Simulation summary

Crystal; Space group; Case; Method; Remark; Result
otherwise H-covered diamond(001)-2×1; -; reaction B(CH3)3(g) → B(CH3)2* + CH3* (dissociative adsorption) at the two atoms of one dimer (bare C and bare C), 1.01 nm² cell; rev-vdW-DF2//r2SCAN+rVV10; not checked against measurements; "adsorption energy before reaction (negative if bound) -0.34 eV; reaction energy (from the separated reactants to the product) -2.12 eV"
monoclinic hafnia; -; molybdenum in an interstitial position (Mo_i); HSE; "a lower state may be missing; this method missed its lab check"; lowest stable charge -2 e
the gas-phase dissociation Cr(C6H6)⁺ → Cr⁺ + C6H6; -; -; ωB97M-V//ωB97X-D3(BJ); not checked against measurements; dissociation energy at 0 K 1.80 eV
layered hexagonal GaN co-doped with 25 cat% Ca and 25 cat% Ge, held flat; -; fully relaxed, single Ga24Ca12Ge12N48 SQS; r²SCAN; not checked against measurements; energy relative to the wurtzite phase 348.1 meV per formula unit
β-silicon nitride; -; vacancy–hafnium defect pair (V_N–Hf_Si), N site with 3 Si ligands, mean bond length 1.74 Å, net spin moment 0 μB when the charge is -1 and 1 μB when it is -2, metastable geometry at charge -1; HISS; this method missed its lab check; "transition level above valence band (-1/-2) 5.19 eV; transition level below conduction band (-1/-2) 1.43 eV"
decomposition of surface-bound HCHO to surface-bound CH2 and O on Mo(110) with 8.9 coadsorbed Cl atoms per nm²; -; slab area 1.12 × 10⁻¹⁴ cm² per cell; rev-vdW-DF2; "this method missed its lab check on clean surfaces' barriers; the layer rearranges into a higher form than its reference, and a lower one may exist"; "activation barrier from the adsorbed reactant 0.52 eV; reverse activation barrier from the separately adsorbed products 1.91 eV; energy of the transition state less that on the clean surface, both relative to the gas 1.82 eV"
a-InGaZnO (In:Ga:Zn = 1:4:1); -; "In atom (bonded to 6 O; 3.41 Å from the defect) at an O vacancy holding one H (charge +1; as H on metal; the missing O was bonded to 1 In and 2 Ga; nearest metals Ga at 2.0 Å, In at 2.1 Å, Ga at 2.2 Å, Ga at 3.1 Å and In at 3.6 Å)"; LAK on r2SCAN geometries; "such values missed their lab check, which had only other elements; a learned potential made the glass"; quadrupole coupling C_Q of ¹¹⁵In -113 MHz
bare (10-10) surface of wurtzite ZnO; -; recoil ejection of Zn from the surface, one trajectory with 14.72 eV imparted along the outward normal to Zn lying 0.84 Å below the uppermost atom and held to the surface by 4 Zn-O bonds, 1.34 nm² surface cell at 0 K; r2SCAN molecular dynamics; -; "force pulling the Zn back (at 8.18 fs) 1.72 eV/Å; force pulling the Zn back (at 16.66 fs) 1.85 eV/Å; force pulling the Zn back (at 23.97 fs) 3.09 eV/Å; force pulling the Zn back (at 33.31 fs) 4.15 eV/Å; force pulling the Zn back (at 41.88 fs) 4.51 eV/Å; force pulling the Zn back (at 53.62 fs) 2.49 eV/Å"
dissociation of adsorbed HCOOH into adsorbed HCOO and H on Ir(100); -; -; optB88-vdW//rev-vdW-DF2; the same calculation in rev-vdW-DF2 missed its lab check; "activation barrier from the adsorbed reactant 0.30 eV; energy of the transition state relative to the gas-phase reactant -0.57 eV"
zinc selenide; -; V_Zn, defect charge -2, carrier-phonon scattering not included; HSE06 (partly with r2SCAN force constants) + T-matrix and Boltzmann transport; "the same calculation in r2SCAN missed its lab check on dopants that give free carriers; the defect's scattering is probably a little low; a lower structure may have been missed; this charge state may not be the stable one"; "threshold defect concentration (lowering the lattice thermal conductivity at 300 K by 10%) 1e+19 cm⁻³; threshold defect concentration (lowering the lattice thermal conductivity at 300 K by 50%) 1.7e+20 cm⁻³"
S migration along the Σ9 (114)[1-10] symmetrical tilt grain boundary in fcc Rh; -; -; GGA-PBEsol; the same calculation in r2SCAN missed its lab check; "activation energy including any defect formation (along [1-10]) 1.15 eV; activation energy including any defect formation (along [22-1]) 2.35 eV; activation energy in the easiest direction minus the bulk's -1.36 eV; activation energy in the easiest direction minus the bulk's, plus the segregation energy -2.31 eV"
added Sn atom in a-Zr2Al2O7; -; charge state q = +3, lowest-energy site per supercell, averaged over supercells; r²SCAN; "this method missed its lab check; a learned potential made the glass"; distance from Sn to its nearest atom 2.04 Å
an As vacancy near the interface of pseudomorphic In0.5Al0.5As on In0.5Ga0.5As(001); -; 5.1 Å into the In0.5Al0.5As from interface 1, at a site bonded to 2 Al + 2 In; HSE; "one site in one model; one charge is only metastable; includes a wider rearrangement of the stack; this method missed its lab check; includes rebonding"; "vertical level above valence band of In0.5Ga0.5As (charge -2 to -1) 0.72 eV; relaxation energy after the vertical transition (charge -2 to -1) 0.58 eV; mass-weighted displacement ΔQ between the charge states (-1/-2) 13.6 amu^½ Å"
formation of H2SO4 and Ge(OH)(GeH3)3 from S(O)2(OH)(OOH) and GeH(GeH3)3 in aqueous solution; -; purely implicit solvation in pure water, undissociated molecules at 1 M; r2SCAN-D4/SMD//B3LYP-D4; checked against only a few measurements; Gibbs energy of reaction at 25 °C -360.1 kJ/mol
slab model of the orthorhombic Pca21 ZrO2 (011) surface (free-standing, 8 cation layers); -; c as polar axis, positive polar surface decorated with Cl⁻ and negative one with H⁺, areal density 1 per 38 Å² each; PBEsol on r2SCAN+rVV10 geometries; "not checked against measurements; the bare film is only metastable"; energy change from the bare film (per pair of charges put on the faces, taking up HCl, negative if favorable) -2.828 eV
the reaction AlHF2* → AlHF* + F* on Al/Ru-terminated RuAl(110); -; -; RPBE//rev-vdW-DF2; this method puts whole depositions too far uphill; reaction energy (each species adsorbed separately) 0.56 eV
the aqueous oxidation of the Ge-Si bond of GeH(OH)2-SiH3 (a cluster model of SiGe) by HO2⁻; -; 3 further explicit waters, etchant at 1 mol/L, multistep oxidation; LC-ωPBE-D3(BJ)/SMD//B3LYP-D4; "this method missed its lab check; ωB97M-V's barriers for Ge and SiGe are far above those from measured etch rates"; Gibbs energy barrier at 25 °C (largest rise from the reactants or any minimum reached first, even off the path) 65.6 kJ/mol
BN; F-43m; Si on B's site at the perfect screw dislocation, Burgers vector 1/2⟨110⟩, line along ⟨110⟩, lowest core structure found, one defect per 10.2 Å of line; r²SCAN; this method missed its lab check in Si; binding energy to the dislocation (positive if they attract, charge +1) 1.00 eV
fluorinated anatase TiO2(101) (5.2 nm⁻² terminal F, 5.2 nm⁻² bridging F) after O→F exchange of 3.4 O nm⁻², 2 F per O; -; periodic surface cell, 1.16 nm² in area; r2SCAN+rVV10; a rebuilt layer, which a real surface needn't reach; "mean Bader charge (added F bonded to 1 Ti) -0.57 e; mean F-Ti bond length (added F bonded to 1 Ti) 1.743 Å"
short-circuited W(110)/Hf0.5Zr0.5O2(001)/W(110) capacitor with a polar Pca2_1 film; -; 8 cation planes, ordered alloy film, bcc W strained in-plane to the film, monodomain with abrupt interfaces, P from cubic fluorite, top electrode's first atomic layer swapped entirely for Ta, up-polarized (toward the top interface); r2SCAN+rVV10; the same calculation in HSE06 missed its lab check; "electron barrier (interface that the polarization points away from) 1.50 eV; electron barrier (interface that the polarization points toward) 1.41 eV; hole barrier (interface that the polarization points away from) 3.11 eV; hole barrier (interface that the polarization points toward) 3.20 eV"
amorphous InGaZnO4 with 6.9 OH per nm²; -; "surface O atom (bonded to Ga and In, and to Ga of the adsorbate; 0.4 Å below the adsorbate-free surface's top heavy atom) beside the adsorbed product of the step O-GaEt2* + H2O → O-GaEt(OH)* + C2H6 (earlier: GaEt3 binds at O-H and loses Et as C2H6), coverage 0.86 per nm²"; HSE06 ΔSCF on r2SCAN+rVV10 geometries; "its lab check passed, but had no case like this; one small patch, and a learned potential made the glass; the surface is metastable, as it has a lower form; the product may have lower forms"; core-level O 1s binding-energy shift (relative to the substrate's own line) 0.38 eV
fully strained Al0.25Ga0.75N on (0001) GaN; -; "Ga atom (bonded to 3 N at 1.97 to 2.08 Å and 1 Ga at 2.66 Å; 1.8 Å from the defect's centre; 6.1 Å into the GaN from the interface at the Ga face (0001) of GaN) at an N vacancy (charge -1; 6.2 Å into the GaN from the interface at the N face (000-1) of GaN) in a stack"; r2SCAN ΔSCF on HSE06 geometries; "atoms' shifts narrowly missed their lab check; one small model of the interface; the alloy is an ordered stand-in"; core-level Ga 2p binding-energy shift (relative to the mean line inside the GaN without the defect) -0.85 eV
interstitial O in amorphous In-Ga-O with an In/Ga atomic ratio of 3/1; -; charge -1, with O bonded to In at 2.21 Å, In at 2.22 Å, Ga at 2.26 Å, In at 2.27 Å; r²SCAN; a learned potential made the glass; Bader charge of that O -1.03 e
intermediate of the gas-phase oxidative addition Rh(EtCp) + GeH4 → RhH(EtCp)(GeH3); -; triplet spin state, new bonds formed and old bonds not yet broken; PW6B95-D3(BJ)//ωB97X-D3(BJ); not checked against measurements; enthalpy at 298 K relative to the separated reactants -110.7 kJ/mol